First-principles data

magnesia (MgO), (110) surface plane, 9.0 Å slab / LAK (remark: doubtful: it includes the strain energy of another functional's geometry) / γ_surf 2.42 J m⁻² [observed: MgO (Fm-3m): mean surface energy = 1 J/m² (298 K, in vacuum)]
Bi2Sb2SeTe5 (Pm) / SevenNet-l3i5+D3(BJ) (machine-learned potential) / bulk elastic modulus 36 GPa
orthorhombic lithium chromate(V) (Li3CrO4) (Pmn21, #31), neutral O-site vacancy (site 3 of 3), cell size N_atoms = 32 / PBEsol / largest host-atom relaxation distance 0.617 Å
rhombohedral molybdenum(IV) sulfide / PBE+D2 / CBM effective mass 0.62 m_0 [observed: MoS2 (P63/mmc): electron mass = 0.85 m_e (approximate, electron-doped surface layer, density of order 1e13 cm-2, ARPES)]
wolfram (W), (110) surface plane, 4.5 Å slab / PBEsol / ⟨d_NN⟩ 2.586 Å / slab thickness between the outermost nuclei 2.050 Å / shortest interatomic distance 2.586 Å
monoclinic Al3Ga2P4As (Cm, #8), (010) surface plane, 7.8 Å slab / PBEsol / γ_surf 0.89 J m⁻²
monoclinic In6Se5S (Cm, #8), two-dimensional (2D) nanosheet, 2-layer-thick film / PBE+D3(BJ) / energy of cleavage 0.30 J m⁻²
MoSnW2S6Se2, two-dimensional (2D) nanosheet / LDA / average DOS within approximately ±0.4 eV of the Fermi level 0.389 states/eV per atom
aluminium antimonide (AlSb), neutral Sb-site vacancy, in the antimony-rich limit, using a cell of 32 atoms / SevenNet-l3i5 (machine-learned potential) / defect formation energy 2.74 eV
orthorhombic WVN2 (Imm2, #44), (100) surface plane, 5.7 Å slab / PBE / ⟨d_NN⟩ 2.028 Å / slab thickness between the outermost nuclei 4.056 Å / shortest interatomic distance 1.977 Å
rhombohedral MnCdSSe (R3m, #160) / PBEsol (remark: not the ground state) / net magnetization 1.24 μB per atom
O1-cobalt(IV) oxide (P-3m1, #164) / LDA / average DOS within approximately ±0.2 eV of the Fermi level 0.882 states/eV per atom / average Fermi velocity 1.617 10⁵ m/s / near-E_F spin polarization -43.36 % / highest spin magnetic moment among all atomic sites 0.522 μB
TaN (P63/mmc), (10-10) surface, 5.1 Å film / PBEsol / calculated energy gap 0.00 eV [observed: bulk TaN (ε, hexagonal, P-62m): band gap = 0 eV (a metal, no gap)]
InAlSb2 (R3m), (11-20) surface, 4.4 Å film / LDA / calculated energy gap 1.20 eV
monoclinic InAlSc6Y2N10 (Pm, #6) / PBEsol / mean bond length at the In site for 6-fold coordination 2.286 Å / mean bond length at the Al site for 6-fold coordination 2.170 Å
tetragonal titanium orthosilicate (TiSiO4) (I41md, #109) / MACE-MPA-0 (machine-learned potential) / second-order elastic constant C44 156.0 GPa
monoclinic In6Te3Se2S (Cm, #8), two-dimensional (2D) nanosheet, 1-layer / PBE+D3(BJ) (remark: doubtful) / E_vac − E_CBM 4.14 eV
Pt2GeSi (P21/m), As substituting for Ge, 25% As / PBE / average DOS within approximately ±0.4 eV of the Fermi level 0.325 states/eV per atom
monoclinic zirconium titanate (ZrTiO4) (P2/c, #13), (001) surface plane, 10.3 Å slab / rigid-ion Morse (force field) / γ_surf 1.44 J m⁻²
GeBi2Te4 (R-3m), Sb substituting for Ge, 1 in 4 / LDA / substitution energy E_sub 0.38 eV
monoclinic Bi2Sb2Se3Te3 (Cm, #8), (010) surface plane, 6.3 Å slab / PBE+D3 / E_vac − E_CBM 4.17 eV
Fe3Co (Cmmm), (010) surface, 8.1 Å film / PBE / γ_surf 2.34 J m⁻²
Al4AsSb3 (R3m), (11-20) surface, 10.7 Å film / PBEsol / ionization energy 4.95 eV
orthorhombic calcium acetylide (CaC2) (Cmcm, #63), (001) surface plane, 11.9 Å slab / PBE / γ_surf 1.03 J m⁻²
tetragonal Nb3B2 (P4/mbm, #127), (100) surface plane, 9.3 Å slab / PBE / γ_surf 3.12 J m⁻²
orthorhombic NiCoTi2Si8 (Cmmm, #65), Sc replacing Ti, sublattice concentration 1/4 / PBE / lattice constant a 7.184 Å / unit-cell edge length b 14.07 Å / c 3.577 Å / mean distance between the dopant and its 8 nearest neighbours 2.728 Å / per-atom volume change ΔV/V_0 1.985 %
orthorhombic titanium (Ti) (Cmcm, #63) / PBE / lattice constant a 2.931 Å / unit-cell edge length b 5.083 Å / c 4.643 Å / crystal density 4.596 g/cc / ⟨d_NN⟩ 2.873 Å / mean bond length at the Ti site for 12-fold coordination 2.903 Å [observed: Ti (hexagonal, P63/mmc): density = 4.54 g/cm³]
monoclinic InSc2Y2N5 (C2/m, #12), (100) surface plane, 19.1 Å slab / PBEsol / work function 3.35 eV
TaNbO5 (Pm), neutral O vacancy (next to 1 Nb and 1 Ta), under +2.4% of biaxial strain in the (001) plane (on the ordered crystal's own axes), 28-atom cell, from the pure elements / PBEsol / defect formation energy 5.59 eV
orthorhombic InNi2Sb (Pmn21, #31) / PBEsol (remark: without LO-TO splitting) / highest phonon wavenumber at q = 0 (without LO–TO splitting) 229 cm^-1
Sr2ZrSnO6 (I4/m), (100) surface, 8.7 Å film / PBE / calculated energy gap 2.52 eV
orthorhombic AlGaMn2 (Pmmm, #47) / PBE / lattice constant a 2.728 Å / unit-cell edge length b 3.589 Å / c 5.438 Å / crystal density 6.443 g/cc / ⟨d_NN⟩ 2.631 Å / shortest interatomic distance 2.630 Å